{"compound": "SrPtZn", "space_group": "P-6m2", "method": "PET-OMAD-S (machine-learned potential)", "enthalpy of formation [eV atom⁻¹]": -0.64}
{"compound": "InCu2O4", "space_group": "#88", "method": "SevenNet-0 (machine-learned potential)", "enthalpy of formation [eV atom⁻¹]": -0.93}
{"compound": "Ti4PSb3", "space_group": "Cmmm", "method": "HSE06", "enthalpy of formation [eV atom⁻¹]": -0.63}
{"compound": "GaInSSe", "space_group": "#31", "method": "vdW-DF2", "remark": "doubtful: it relaxed to a cell whose proportions differ from the given one's by over 8%", "enthalpy of formation [eV atom⁻¹]": -0.57}
{"compound": "Mn3Co2O8", "space_group": "#186", "method": "PBEsol", "remark": "not the ground state", "enthalpy of formation [eV atom⁻¹]": -1.47}
{"compound": "Sn3Ir2Sc3", "space_group": "#189", "method": "HSE06", "remark": "doubtful: it includes the strain energy of another functional's geometry", "enthalpy of formation [eV atom⁻¹]": -0.87}
{"compound": "half-Heusler BiRhHf", "method": "rSCAN", "enthalpy of formation [eV atom⁻¹]": -0.74}
{"compound": "SrNaAs", "space_group": "#216", "method": "PET-OMAD-S (machine-learned potential)", "enthalpy of formation [eV atom⁻¹]": -0.84}
{"compound": "AlGa2InAs4", "space_group": "#156", "method": "HSE06", "remark": "doubtful: it includes the strain energy of another functional's geometry", "enthalpy of formation [eV atom⁻¹]": -0.45}
{"compound": "Cu3RbS2", "space_group": "#12", "method": "LDA", "enthalpy of formation [eV atom⁻¹]": -0.59}
{"compound": "Pb7SnNi2", "space_group": "#5", "method": "PET-OMat-S (machine-learned potential)", "enthalpy of formation [eV atom⁻¹]": 0.08}
{"compound": "PdGeTe", "space_group": "Pmn21", "method": "HSE06", "enthalpy of formation [eV atom⁻¹]": -0.38}
{"compound": "Au10VTa", "space_group": "#44", "method": "HSE06", "remark": "not the ground state; doubtful", "enthalpy of formation [eV atom⁻¹]": -0.06}
{"compound": "Ga2ZrGe", "space_group": "#123", "method": "PBEsol", "enthalpy of formation [eV atom⁻¹]": -0.43}
{"compound": "Ag2SiTe3", "space_group": "#36", "method": "PBEsol", "enthalpy of formation [eV atom⁻¹]": -0.02}
{"compound": "NaCs2P", "space_group": "#194", "method": "r2SCAN", "enthalpy of formation [eV atom⁻¹]": -0.36}
{"compound": "CuPtZr4", "space_group": "#97", "method": "r2SCAN", "enthalpy of formation [eV atom⁻¹]": -0.49}
{"compound": "RhTiP", "space_group": "#216", "method": "PET-OMat-S (machine-learned potential)", "enthalpy of formation [eV atom⁻¹]": -0.96}
{"compound": "SnZn2Zr2", "space_group": "#65", "method": "vdW-DF3-opt1", "enthalpy of formation [eV atom⁻¹]": -0.44}
{"compound": "SrPdCu4", "space_group": "P-6m2", "method": "PBEsol", "enthalpy of formation [eV atom⁻¹]": -0.18}
{"compound": "Pt3Ta", "space_group": "#221", "method": "SevenNet-l3i5 (machine-learned potential)", "enthalpy of formation [eV atom⁻¹]": -0.63}
{"compound": "TaAl", "space_group": "P-6m2", "experiment": "TaAl (phase not stated): formation enthalpy = -19.2 kcal/mol (298 K)", "method": "RPA@r2SCAN", "enthalpy of formation [eV atom⁻¹]": -0.21}
{"compound": "GaScN2", "space_group": "#129", "method": "rSCAN", "remark": "doubtful: it includes the strain energy of another functional's geometry", "enthalpy of formation [eV atom⁻¹]": -1.19}
{"compound": "InPdMg5", "space_group": "#123", "method": "PBEsol", "enthalpy of formation [eV atom⁻¹]": -0.28}